Rb3SbSe4 (space group I-43m) was studied in HSE06, where its atomic volume equals 37.3 Å³ per atom.
Sc2RuPt (space group P4/mmm) was studied in PBEsol (remark: doubtful), where its Fermi-surface average of v_F equals 5.032 10⁵ m/s.
Within optB88-vdW, Mg3Sc2Ru (space group P4/mmm) (remark: doubtful: it includes the strain energy of another functional's geometry) is found to have an enthalpy of formation of -0.29 eV per atom.
SrO2 (space group Cmcm) (uniaxial ε_[100] = -3%, ε_⊥ = 0) was studied in HSE06, where its computed band-gap energy equals 4.51 eV.
Within PBEsol, InSn (space group P4/mmm) (-1% uniaxial strain along [100]) is found to have a density of states N(E) averaged over approximately E_F ± 0.2 eV of 0.492 states/eV per atom and a Fermi-surface average of v_F of 11.58 10⁵ m/s.
Mg4Cd2TeSe5 (space group P1) (+1% [001] uniaxial strain) was studied in MACE-MPA-0 (machine-learned potential), where its atomic volume equals 29.3 Å³ per atom.
CsKTe (space group P4_2/mmc) was studied in RS-DDH, where its computed direct band gap equals 3.384 eV.
Within PBEsol, Ni2In2SnSb (space group P-4m2) (at the lattice parameters of Au2In2SnSb) is found to have a density of states N(E) averaged over approximately E_F ± 0.2 eV of 0.585 states/eV per atom, an intraband plasma frequency ω_p (isotropic average) of 4.123 eV, a bare in-plane plasma frequency ω_p,ab of 4.338 eV, a Drude ħω_p (c-axis component) of 3.656 eV, a directionally averaged resistivity–mean free path product of 17.28 10⁻¹⁶ Ω m² and a product of resistivity and electron mean free path in the ab plane of 15.76 10⁻¹⁶ Ω m².